Calculated properties

PBEsol run on Rb₂CsIrCl₆ [I4/m] finished: relative permittivity εr (electronic contribution, averaged over directions) = 3.057, static refractive index n(0) averaged over directions = 1.748, birefringence (ne − no) = 0.010